{"compound": "Pd2S3Cl", "space_group": "C2/m", "method": "rev-vdW-DF2", "formation energy per atom [eV/atom]": -0.38}
{"compound": "Tl4SI2", "space_group": "C2/m", "method": "rev-vdW-DF2", "formation energy per atom [eV/atom]": -0.48}